Simulation summary

MgCd3Se3Te (P3m1), (11-20) surface, 6.5 Å film; HSE06; theoretical band gap: 2.62 eV
Y$_{2}$ScRh$_{3}$, (010) surface slab, around 14 Å thick, {110} surface in the parent cubic setting, substitutional Ir on the outermost Rh sites; HSE06; theoretical band gap: 0.00 eV